First-principles data

Crystal & Symmetry & Case & Theory & Remark & Result \\
\hline
ordered Sc0.75Al0.25N & I4/mmm & biaxial ε_∥ = -0.5%, (001) plane & PET-MAD-S 1.6 (machine-learned potential) & - & strain energy E_s 0.758 meV/atom; average in-plane normal stress (+ tensile, − compressive) -2.294 GPa \\
WSSe & P-3m1 & biaxial ε_∥ = -1%, (0001) plane & GFN1-xTB (tight binding) & - & hole effective mass m_h* harmonically averaged over directions 0.796 m_0; strain energy E_s 2.483 meV/atom; average in-plane normal stress (+ tensile, − compressive) -2.261 GPa \\
La3YAl4O12 & Im-3m & at 3 GPa & GGA-PBEsol & - & calculated band gap E_g 3.3 eV \\
InCuOTe & Pmm2 & at the lattice parameters of ScCuOTe & GGA-PBEsol & doubtful & density of states within about 0.2 eV of the Fermi energy 0.288 states/eV per atom \\
Mn3ZnTe4 & P-43m & - & r²SCAN & - & atomic volume 31 Å³ per atom \\
Tl2CdSnTe4 & I-42m & uniaxially strained by -0.75% along [110] & GGA-PBE & - & calculated band gap E_g 0.4 eV \\
Sb2Se2Te & - & isolated sheet, in-plane ε_xx = ε_yy = +1.5% & GGA-PBEsol & doubtful & CBM depth below vacuum 5.0 eV \\
Al3NAs2 & I-4m2 & - & GGA-PBEsol & - & G_VRH 46.81 GPa; VRH Young's modulus 120.7 GPa; second-order elastic constant C11 179.0 GPa; second-order elastic constant C12 55.77 GPa; second-order elastic constant C13 72.82 GPa \\